Computed values

bis(bis(trimethylsilyl)amido)tin adsorbed on bare Cu(111), coverage 0.67 per nm², intact by rev-vdW-DF2 (remark: the same calculation in r2SCAN+rVV10 missed its lab check) → energy of adsorption, negative when adsorption is favorable -1.82 eV
cyclo[C(CH2)CHCHCHCH] adsorbed on Al/Sc-terminated Al3Sc(111) precovered with 12.1 N per nm², supercell area of 1.16 nm² by rev-vdW-DF2 (remark: this method missed its lab check on clean surfaces; the surface itself rearranges; the layer rearranges into a lower form than its reference; the layer has a lower arrangement that the search missed; may include a further rebuilding of the surface) → E_ad (negative = bound) -3.39 eV, change in adsorption energy relative to the clean surface (positive = weaker binding) -0.90 eV
MgCp2 adsorbed on amorphous Si3N4 with 4.3 NH2 and 4.3 NH per nm², non-dissociative adsorption, θ = 0.86 nm⁻² by ωB97M-V//r2SCAN+rVV10 (remark: not checked against measurements; partly dissociated, with a bond stretched by over 18%; one small patch, and a learned potential made the glass; the surface is metastable, as it has a lower form) → energy of adsorption, negative when adsorption is favorable -1.31 eV
CF4 on fluorinated monoclinic HfO2(001) with F_br at 7.6 nm⁻², non-dissociative adsorption, θ = 0.95 nm⁻² by RPBE-D3//r2SCAN+rVV10 (remark: not checked against measurements; one of several forms of this termination; the surface is metastable, as it has a lower form) → energy of adsorption, negative when adsorption is favorable -0.09 eV